DFT results

A freestanding 0.22-nm-thick (110)-oriented thin film of cubic W in Im-3m, cubic (conduction along [1-1-1] at 300 K, thickness of 1 atomic plane) was studied in r2SCAN (remark: not checked against measurements), where its ballistic conductance normalised to width equals 8.88 G₀/nm, its Sharvin conductance per unit cross section GSh/A equals 3.07 ×10¹⁵ S/m², its bulk-normalized ballistic conductance per area equals 3.68 and its CRTA conductivity divided by the bulk value at identical τ equals 3.13.
A free-standing 0.2 nm thick (111) film of Co in Fm-3m (1 atomic layer, 300 K, current along [10-1]) was studied in RPBE on rescaled PBEsol geometries (remark: not checked against measurements), where its G_ball/W (ΔEF = -0.2 eV) equals 7.29 G₀/nm, its G_ball/W (ΔEF = -0.1 eV) equals 7.51 G₀/nm, its G_ball/W (ΔEF = +0.1 eV) equals 8.25 G₀/nm and its G_ball/W (ΔEF = +0.2 eV) equals 8.25 G₀/nm.
A freestanding 0.48-nm-thick (111)-oriented thin film of cubic Ta in Im-3m, cubic (number of atomic layers: 5, T: 300 K, transport axis: [1-21]) was studied in PBEsol + non-self-consistent spin-orbit coupling on rescaled r2SCAN geometries (remark: not checked against measurements; functionals differ widely on its moments), where its G_ball/W (ΔEF = -0.2 eV) equals 4.30 G₀/nm, its G_ball/W (ΔEF = -0.1 eV) equals 3.99 G₀/nm, its G_ball/W (ΔEF = +0.1 eV) equals 4.85 G₀/nm and its G_ball/W (ΔEF = +0.2 eV) equals 4.91 G₀/nm.
Within PBEsol on rescaled r2SCAN geometries, a freestanding 0.51-nm-thick (111)-oriented thin film of cubic CoSi2 in Fm-3m, cubic ([1-21] transport at 300 K, 5-atomic-layer slab with two Si-terminated surfaces, each cleaved 1.53 Å above the underlying Si layer) (remark: not checked against measurements) is found to have a G_ball/W (ΔEF = -0.2 eV) of 7.23 G₀/nm, a G_ball/W (ΔEF = -0.1 eV) of 6.52 G₀/nm, a G_ball/W (ΔEF = +0.1 eV) of 6.11 G₀/nm and a G_ball/W (ΔEF = +0.2 eV) of 5.81 G₀/nm.
Within RPBE on rescaled PBEsol geometries, a free-standing 1.4 nm thick (110) film of CoAl in Pm-3m (7 atomic layers, 300 K, current along [001]) (remark: not checked against measurements) is found to have a ballistic conductance normalised to width of 11.0 G₀/nm, a Sharvin conductance per unit cross section GSh/A of 0.597 ×10¹⁵ S/m², a bulk-normalized ballistic conductance per area of 1.28 and a CRTA conductivity divided by the bulk value at identical τ of 0.926.
A freestanding 1.1-nm-thick (100)-oriented thin film of cubic CoSi in P2_13, cubic (20 atomic layers, Co/Si termination on both surfaces, each cut 0.87 Å above the next Co/Si layer, ordered F adlayer on the top surface at 5.2 atoms/nm², T = 300 K, transport along the lower-conductance in-plane <100> direction) was studied in r2SCAN (remark: not checked against measurements; magnetic here, unlike the bulk, perhaps spuriously; functionals differ widely on its moments), where its G_ball/W (ΔEF = -0.2 eV) equals 2.74 G₀/nm, its G_ball/W (ΔEF = -0.1 eV) equals 2.82 G₀/nm, its G_ball/W (ΔEF = +0.1 eV) equals 2.42 G₀/nm and its G_ball/W (ΔEF = +0.2 eV) equals 2.93 G₀/nm.
A freestanding 0.73-nm-thick (111)-oriented thin film of cubic Mo in Im-3m, cubic (8 atomic planes, ordered array of 5.8 Cl adatoms per nm² on the upper surface, at 300 K, current flow in the [1-21] direction) was studied in PBEsol on rescaled r2SCAN geometries (remark: not checked against measurements), where its ballistic conductance normalised to width equals 5.63 G₀/nm, its Sharvin conductance per unit cross section GSh/A equals 0.603 ×10¹⁵ S/m², its bulk-normalized ballistic conductance per area equals 0.472, its CRTA conductivity divided by the bulk value at identical τ equals 0.147 and its ballistic conductance relative to the clean film along the same crystal direction equals 0.789.
Within PBEsol on rescaled r2SCAN geometries, a freestanding 0.43-nm-thick (100)-oriented thin film of cubic Mo3Al in Pm-3n, cubic (3-layer slab, Al/Mo-terminated on both sides, transport along the lower-conductivity in-plane <100> direction at 300 K) (remark: not checked against measurements; functionals differ widely on its moments) is found to have a G_ball/W (ΔEF = -0.2 eV) of 5.97 G₀/nm, a G_ball/W (ΔEF = -0.1 eV) of 4.69 G₀/nm, a G_ball/W (ΔEF = +0.1 eV) of 5.00 G₀/nm and a G_ball/W (ΔEF = +0.2 eV) of 4.23 G₀/nm.
A freestanding 4.93-nm-thick (0001)-oriented thin film of hexagonal MoP in P-6m2, hexagonal (31 atomic layers thick, Mo-terminated top and bottom, current in the [11-20] direction at 300 K) was studied in RPBE on rescaled r2SCAN geometries (remark: not checked against measurements), where its G_ball/W (ΔEF = -0.2 eV) equals 37.0 G₀/nm, its G_ball/W (ΔEF = -0.1 eV) equals 37.7 G₀/nm, its G_ball/W (ΔEF = +0.1 eV) equals 35.6 G₀/nm and its G_ball/W (ΔEF = +0.2 eV) equals 35.2 G₀/nm.
Within PBEsol + non-self-consistent spin-orbit coupling on rescaled r2SCAN geometries, a freestanding 2.96-nm-thick (110)-oriented thin film of cubic IrAl in Pm-3m, cubic (number of atomic layers: 14, T: 300 K, transport axis: [001]) (remark: not checked against measurements) is found to have a G_ball/W (ΔEF = -0.2 eV) of 16.5 G₀/nm, a G_ball/W (ΔEF = -0.1 eV) of 15.7 G₀/nm, a G_ball/W (ΔEF = +0.1 eV) of 15.4 G₀/nm and a G_ball/W (ΔEF = +0.2 eV) of 16.5 G₀/nm.
A freestanding 0.68-nm-thick (11-20)-oriented thin film of hexagonal Ru in P6_3/mmc, hexagonal (number of atomic layers: 5, T: 300 K, transport axis: [1-100]) was studied in PBEsol on rescaled r2SCAN geometries (remark: not checked against measurements; functionals differ widely on its moments), where its ballistic conductance normalised to width equals 7.14 G₀/nm, its Sharvin conductance per unit cross section GSh/A equals 0.822 ×10¹⁵ S/m², its bulk-normalized ballistic conductance per area equals 0.580 and its CRTA conductivity divided by the bulk value at identical τ equals 0.216.
A freestanding 0.39-nm-thick (100)-oriented thin film of cubic Pt in Fm-3m, cubic (number of atomic layers: 2, T: 300 K, transport axis: [001]) was studied in RPBE on rescaled PBEsol geometries (remark: not checked against measurements), where its G_ball/W (ΔEF = -0.2 eV) equals 6.25 G₀/nm, its G_ball/W (ΔEF = -0.1 eV) equals 6.52 G₀/nm, its G_ball/W (ΔEF = +0.1 eV) equals 8.79 G₀/nm and its G_ball/W (ΔEF = +0.2 eV) equals 8.00 G₀/nm.
Within r2SCAN, a freestanding 1.86-nm-thick (111)-oriented thin film of cubic Cu in Fm-3m, cubic (number of atomic layers: 9, T: 300 K, transport axis: [1-21]) (remark: not checked against measurements) is found to have a G_ball/W (ΔEF = -0.2 eV) of 26.0 G₀/nm, a G_ball/W (ΔEF = -0.1 eV) of 26.2 G₀/nm, a G_ball/W (ΔEF = +0.1 eV) of 26.7 G₀/nm and a G_ball/W (ΔEF = +0.2 eV) of 26.9 G₀/nm.
A freestanding 2.19-nm-thick (100)-oriented thin film of cubic PtAl in P2_13, cubic (at 300 K, transport along the less conducting in-plane <100> axis, 18 atomic layers thick, two Al/Pt surfaces each cut 0.92 Å above the adjacent Al/Pt layer) was studied in RPBE on rescaled r2SCAN geometries (remark: not checked against measurements), where its ballistic conductance normalised to width equals 5.69 G₀/nm, its Sharvin conductance per unit cross section GSh/A equals 0.198 ×10¹⁵ S/m², its bulk-normalized ballistic conductance per area equals 0.855 and its CRTA conductivity divided by the bulk value at identical τ equals 0.809.
Within PBEsol on rescaled r2SCAN geometries, a freestanding 1.9-nm-thick (110)-oriented thin film of cubic RuAl in Pm-3m, cubic (9 atomic planes, ordered array of 7.9 N adatoms per nm² on the upper surface, at 300 K, current flow in the [001] direction) (remark: not checked against measurements) is found to have a G_ball/W (ΔEF = -0.2 eV) of 26.7 G₀/nm, a G_ball/W (ΔEF = -0.1 eV) of 27.4 G₀/nm, a G_ball/W (ΔEF = +0.1 eV) of 23.1 G₀/nm and a G_ball/W (ΔEF = +0.2 eV) of 20.4 G₀/nm.
Within RPBE on rescaled r2SCAN geometries, a freestanding 1.55-nm-thick (111)-oriented thin film of cubic NiSi2 in Fm-3m, cubic (15 atomic planes, Si termination top and bottom, bulk-truncated d12(Si–Ni) = 0.78 Å, 300 K, I ∥ [10-1]) (remark: not checked against measurements) is found to have a G_ball/W (ΔEF = -0.2 eV) of 8.49 G₀/nm, a G_ball/W (ΔEF = -0.1 eV) of 9.45 G₀/nm, a G_ball/W (ΔEF = +0.1 eV) of 10.6 G₀/nm and a G_ball/W (ΔEF = +0.2 eV) of 10.8 G₀/nm.
A freestanding 1.16-nm-thick (100)-oriented thin film of tetragonal TaP in I4_1md, tetragonal (number of atomic layers: 7, T: 300 K, transport axis: [001]) was studied in RPBE on rescaled r2SCAN geometries (remark: not checked against measurements), where its ballistic conductance normalised to width equals 1.75 G₀/nm, its Sharvin conductance per unit cross section GSh/A equals 0.116 ×10¹⁵ S/m², its bulk-normalized ballistic conductance per area equals 4.86, its CRTA conductivity divided by the bulk value at identical τ equals 3.18 and its percentage of ballistic conductance carried by majority-spin electrons equals 58 %.
A freestanding 2.2-nm-thick (111)-oriented thin film of cubic Rh in Fm-3m, cubic (number of atomic layers: 10, T: 300 K, transport axis: [1-21]) was studied in PBEsol + non-self-consistent spin-orbit coupling on rescaled r2SCAN geometries (remark: not checked against measurements; functionals differ widely on its moments), where its G_ball/W (ΔEF = -0.2 eV) equals 52.6 G₀/nm, its G_ball/W (ΔEF = -0.1 eV) equals 51.9 G₀/nm, its G_ball/W (ΔEF = +0.1 eV) equals 49.8 G₀/nm and its G_ball/W (ΔEF = +0.2 eV) equals 49.8 G₀/nm.
A free-standing 0.23 nm thick (110) film of Nb in Im-3m (1 atomic layer, 300 K, current along [001]) was studied in RPBE on rescaled r2SCAN geometries (remark: not checked against measurements), where its ballistic conductance normalised to width equals 8.04 G₀/nm, its Sharvin conductance per unit cross section GSh/A equals 2.64 ×10¹⁵ S/m², its bulk-normalized ballistic conductance per area equals 1.39 and its CRTA conductivity divided by the bulk value at identical τ equals 1.54.
Within RPBE on rescaled r2SCAN geometries, a freestanding 0.71-nm-thick (111)-oriented thin film of cubic Al3Sc in Pm-3m, cubic (3 atomic planes, ordered array of 3.5 H adatoms per nm² on the upper surface, at 300 K, current flow in the [1-21] direction) (remark: not checked against measurements) is found to have a ballistic conductance normalised to width of 3.30 G₀/nm, a Sharvin conductance per unit cross section GSh/A of 0.357 ×10¹⁵ S/m², a bulk-normalized ballistic conductance per area of 0.642, a CRTA conductivity divided by the bulk value at identical τ of 0.352 and a ballistic conductance relative to the clean film along the same crystal direction of 1.02.
A freestanding 0.64-nm-thick (100)-oriented thin film of cubic TiN in Fm-3m, cubic (3 atomic planes, ordered array of 5.6 H adatoms per nm² on the upper surface, at 300 K, current flow in the [001] direction) was studied in r2SCAN (remark: not checked against measurements; the adsorbed layer is unstable against desorbing as molecules), where its ballistic conductance normalised to width equals 7.16 G₀/nm, its Sharvin conductance per unit cross section GSh/A equals 0.873 ×10¹⁵ S/m², its bulk-normalized ballistic conductance per area equals 0.775, its CRTA conductivity divided by the bulk value at identical τ equals 0.674 and its ballistic conductance relative to the clean film along the same crystal direction equals 0.815.
Within RPBE on rescaled r2SCAN geometries, a freestanding 1.07-nm-thick (001)-oriented thin film of orthorhombic TiSi2 in Fddd, orthorhombic (a < b < c, 5 atomic layers thick, T = 300 K, transport along [1-10]) (remark: not checked against measurements; functionals differ widely on its moments) is found to have a G_ball/W (ΔEF = -0.2 eV) of 4.48 G₀/nm, a G_ball/W (ΔEF = -0.1 eV) of 4.42 G₀/nm, a G_ball/W (ΔEF = +0.1 eV) of 6.74 G₀/nm and a G_ball/W (ΔEF = +0.2 eV) of 8.01 G₀/nm.
Within PBEsol on rescaled r2SCAN geometries, a freestanding 1.05-nm-thick (110)-oriented thin film of cubic RhAl in Pm-3m, cubic (5 atomic planes, ordered array of 8 Cl adatoms per nm² on the upper surface, at 300 K, current flow in the [001] direction) (remark: not checked against measurements; the adsorbed atoms are so close that they probably repel and overlap) is found to have a ballistic conductance normalised to width of 8.00 G₀/nm, a Sharvin conductance per unit cross section GSh/A of 0.590 ×10¹⁵ S/m², a bulk-normalized ballistic conductance per area of 1.22, a CRTA conductivity divided by the bulk value at identical τ of 0.941 and a ballistic conductance relative to the clean film along the same crystal direction of 0.876.
Within PBEsol on rescaled r2SCAN geometries, a freestanding 1.81-nm-thick (110)-oriented thin film of tetragonal MoSi2 in I4/mmm, tetragonal (8 atomic planes, ordered array of 5.6 N adatoms per nm² on the upper surface, at 300 K, current flow in the [1-10] direction) (remark: not checked against measurements) is found to have a ballistic conductance normalised to width of 5.86 G₀/nm, a Sharvin conductance per unit cross section GSh/A of 0.251 ×10¹⁵ S/m², a bulk-normalized ballistic conductance per area of 2.06, a CRTA conductivity divided by the bulk value at identical τ of 1.03 and a ballistic conductance relative to the clean film along the same crystal direction of 0.766.